Simulation summary

NaAg8Al4 [I4/mmm], (110) surface
functional: r²SCAN
surface energy: 1.01 J/m^2

Gd3BiO3 [C2/m]
functional: r²SCAN+rVV10
bulk elastic modulus: 100 GPa

radium calcium oxide (RaCa2O3) [P-3m1]
functional: the study of doping limits (r²SCAN, against HSE06's band edges)
n-type doping limit below the CBM: 0.34 eV
p-type Fermi level limit above Ev: 0.48 eV

InNb3O9 [P21/m]
functional: r²SCAN
ΔHf: -2.65 eV atom⁻¹

(1 0 1)-oriented Al17O21N3 surface [P1]
functional: r²SCAN
surface energy: 2.06 J/m^2

Sc4Sn3 [I-43d]
functional: r²SCAN+rVV10
ΔHf: -0.75 eV atom⁻¹

Rh2HfAl [I4/mmm]
functional: r²SCAN
bulk elastic modulus: 205 GPa

LiSc2Os intermetallic [Fm-3m], (2 1 0) facet
functional: r²SCAN+rVV10
surface energy: 1.65 J/m^2

Ti3Ni4Zn intermetallic [R-3m], (11-20) facet, spin-unpolarized
functional: r²SCAN
surface energy: 1.84 J/m^2

KSrBi2 [C2/m], (101) surface
functional: r²SCAN
surface energy: 0.23 J/m^2

rubidium magnesium chloride (Rb2MgCl4) [I4/mmm]
functional: r²SCAN
bulk elastic modulus: 24 GPa

MgHfCo4 intermetallic [F-43m], (3 3 1) facet
functional: r²SCAN
surface energy: 2.27 J/m^2

In28Ga3AsO48 [P-1], (11-1) surface
functional: r²SCAN
surface energy: 0.95 J/m^2

LaPt3 intermetallic [Pm-3m], (2 1 0) facet
functional: r²SCAN
vacuum work function: 3.64 eV

Ba2Sc2Ge2O [I4/mmm]
functional: r²SCAN+rVV10
shear modulus G: 35 GPa
elastic modulus (E): 83 GPa

TiAu4 intermetallic [I4/m], (1 2 1) facet
functional: r²SCAN
vacuum work function: 4.95 eV